Calculated properties

According to PBE+U, monoclinic Co₂Tb₂BaO₇ (space group C2/m) has a lattice parameter along the a axis of 5.552 angstrom, a cell parameter along the b axis of 19.80 angstrom, a c-axis lattice parameter of 5.434 angstrom and an angle β between the conventional lattice vectors a and c of 90.00 deg.
At the HSE06@PBE level, a freestanding sheet of Bi₂Te₂S (remark: doubtful) shows an ionization potential of 5.72 eV.